Q: What does RPBE//rev-vdW-DF2 give for the carbon-depositing step CC(O)CHC(O)O* → OC(O)CHCO* + C* on the (100) face of rhodium (remark: not checked against measurements)?
A: The reaction energy (each species adsorbed separately) is -0.64 eV.